DFT results

PBE predicts that Cs$_{3}$TlTeS [P$\bar{1}$] has an E$_{f}$ of -0.9 eV/atom. PBE predicts that Zr4Ta3C5H4 [P-3m1] has an E$_{f}$ of -0.7 eV/atom. PBE gives KSmSe$_{4}$ [P4/nbm] an E$_{f}$ of -1.2 eV/atom. r²SCAN gives KBa$_{2}$Nb$_{3}$O$_{10}$ [Amm2] an E$_{f}$ of -3.0 eV/atom. r²SCAN+rVV10 gives GdGaF$_{6}$ [R$\bar{3}$] an E$_{f}$ of -3.6 eV/atom. PBE gives TbPtSn [P-62m] an E$_{f}$ of -1.1 eV/atom. r²SCAN+rVV10 predicts that Li$_{3}$MnBi$_{2}$ [I$\bar{4}$2d] has an E$_{f}$ of -0.4 eV/atom. PBE predicts that Tc2OsC [P-6m2] has an E$_{f}$ of 0.0 eV/atom. PBE predicts that CsHgCl3 [P213] has an E$_{f}$ of -1.2 eV/atom. r²SCAN+rVV10 gives ordered CsMg$_{0.5}$Hg$_{0.5}$F$_{3}$ [P4/mmm] an E$_{f}$ of -2.9 eV/atom. r²SCAN gives Ga4(BO3)3F3 [P2] an E$_{f}$ of -2.5 eV/atom. As measured, Al2O3 (corundum, R-3c) has a formation enthalpy of -3.4735 eV/atom (single crystal, 298.15 K, combustion calorimetry). HSE06 gives Al$_{2}$O$_{3}$ [P$\bar{3}$1c] an E$_{f}$ of -3.1 eV/atom. PBE gives CsY(SeO3)2 [P63mc] an E$_{f}$ of -1.8 eV/atom. r²SCAN gives V$_{2}$H [P4$_{2}$/nnm] an E$_{f}$ of -0.2 eV/atom. r²SCAN+rVV10 predicts that TlLaO$_{2}$ [R$\bar{3}$m] has an E$_{f}$ of -2.5 eV/atom. r²SCAN gives Hf$_{4}$Fe$_{2}$In$_{3}$Sn$_{2}$ [P2/m] an E$_{f}$ of -0.2 eV/atom.